First-principles data

Crystal  Space group  Theory  Result
InTiAg2  Fm-3m  r2SCAN meta-GGA  nearest-neighbour bond length d(Ag–In) 2.87 Å; nearest-neighbour bond length d(Ag–Ti) 2.87 Å
SnMnF6  Fm-3m  r2SCAN+U  n-type DOS effective mass 0.59 mₑ; conduction band effective density of states Nc at 300 K 1.1e+19 cm⁻³; spacing of the two lowest conduction bands in the spin channel of the CBM 1.40 eV; hole mass 1.9 mₑ; valence-band density-of-states effective mass 3.5 mₑ; hole effective density of states (Nv) at 300 K 1.6e+20 cm⁻³
D023 hafnium trialuminide  -  r2SCAN meta-GGA  electric field gradient Vzz at Hf -5.25 ×10²¹ V/m²; Hf quadrupolar asymmetry parameter ηQ 0.00; magnitude of e²qQ/h at the Hf site 428 MHz; maximum hafnium nuclear quadrupole resonance (NQR) frequency 91.8 MHz
HfAsTe  Immm  r2SCAN meta-GGA  V/N 22.5 Å³/atom
CuNiCaAs2  I-4m2  r2SCAN meta-GGA  width of the photon-energy range with hyperbolic dispersion 0.00 eV; average imaginary part of the interband relative permittivity (800–2500 nm) 23
Al3AuLa2  P6_3/mmc  r2SCAN meta-GGA  mean Bader effective charge QB of La 1.06 e; mean Bader effective charge QB of Au -2.23 e; mean Bader effective charge QB of Al 0.04 e
IrYH5  Immm  r2SCAN meta-GGA  4d-projected electron count per Y site in the occupied bands 1.8; Y 4d-band center vs. EF (occupied states) -5.18 eV; 5d-projected electron count per Ir site in the occupied bands 8.1; Ir 5d-band center vs. EF (occupied states) -4.04 eV; 1s-projected electron count per H site in the occupied bands 1.2; H 1s-band center vs. EF (occupied states) -6.14 eV
MnCo5MgO12  P1  r2SCAN+U+rVV10 shifted to the HSE06 gap  long-wavelength refractive index 2.59; high-frequency dielectric constant 6.70; n(589 nm) 2.87; Δn(λ → ∞) 0.524; Δn(589 nm) 0.698; direct optical absorption onset E_onset at 1 μm⁻¹ 2.55 eV